Computed values

We ran r2SCAN on V<sub>O</sub>-mediated S<sub>O</sub> diffusion in monoclinic zirconium oxide (2+ charge state) (remark: this method missed its lab check) and found that its migration barrier (within the (1 0 0) plane) is 2.34 eV. When migration of the B interstitial in zinc-blende ZnSe (space group #216) (3+ charge state) is calculated with r2SCAN, the migration barrier (in all three dimensions) is 1.06 eV. When F vacancy (V<sub>F</sub>) diffusion in orthorhombic yttrium trifluoride (1+ charge state) is calculated with r2SCAN (remark: not checked against measurements), the migration barrier (one hop, over the third shortest distance, 2.58 Å) is 0.29 eV. We ran HSE06 on migration of the Li interstitial in bulk 2H-tungsten disulphide (space group #194) (1+ charge state) and found that its migration barrier (within the (0 0 1) plane) is 0.49 eV. We ran RPA+ on r2SCAN's orbitals on migration of the Sn interstitial in diamond-cubic elemental silicon (neutral charge state) (remark: In r2SCAN a form with the displaced host atom further from the guest, or the host further rearranged, lies up to 0.1 eV below the lowest compact form; r2SCAN's gap at that k-point is only 0.28 eV in one structure, and the RPA is unsure at small gaps) and found that its migration barrier (in all three dimensions) is 0.51 eV. We ran HSE06 on a learned potential's paths on O vacancy (V<sub>O</sub>) diffusion in Ruddlesden–Popper Sr<sub>3</sub>Ti<sub>2</sub>O<sub>7</sub> (ion charge: -2, path: the easiest) and found that its migration barrier is 0.86 eV. When migration of the N interstitial in bulk 2H-tungsten(IV) selenide (space group #194) (1- charge state) is calculated with HSE06, the migration barrier (within the (0 0 1) plane) is 2.61 eV. We ran r2SCAN on migration of the Zr interstitial in rhombohedral lithium metatantalate (space group #161) (4+ charge state) (remark: The r2SCAN search in the smaller supercell gave a path whose top lies 0.2 eV above this path's highest saddle in that same cell; In r2SCAN the search met a form with two or more host atoms on other elements' sites, 1.7 eV under the path's top) and found that its migration barrier (in all three dimensions) is 4.24 eV.